Simulation summary

monoclinic ZrO2 (space group P21/c), Cl on O's site next to Si on Zr's site, charge 0, spin 1/2, on the O site with 3 Zr at a mean 2.09 Å, about C1 symmetry, nucleus: Zr with 7 O at 2.07 to 2.27 Å, 3.18 Å from the atom with the most spin by r2SCAN on HSE06 geometries (remark: hardly checked against measurements for such a metal; this charge is never the stable one; much of the isotropic part may be the PAW potential's error; the isotropic part is numerically unsure by about 3 MHz; the orbital term is left out, and may be large; the isotropic part lacks core polarization; in a test radical the isotropic part was over 25% off the all-electron value) -> ⁹¹Zr isotropic hyperfine coupling constant 29.0 MHz